compound  functional  remark  result
Fm-3m CaF2(110) on P4mm PbTiO3(100)  r²SCAN+rVV10 with HSE06 band edges  -  valence band step from PbTiO3 to CaF2 -3.62 eV; conduction band step from PbTiO3 to CaF2 3.02 eV
fcc Pd(100)/cubic NaCl(100)  r²SCAN+rVV10  this method failed a lab check: work of separation  work of separation W_sep 0.667 J m⁻²
cubic PbSe(110)/ferroelectric orthorhombic ZrO2(110)  r²SCAN+rVV10 with HSE06 band edges  -  valence band step from ZrO2 to PbSe 3.00 eV; conduction band step from ZrO2 to PbSe -2.19 eV
R-3 La4Ti3O12(0001) on P3221 SiO2(10-10)  r²SCAN+rVV10  -  minimum atom–atom distance between film and substrate 1.63 angstrom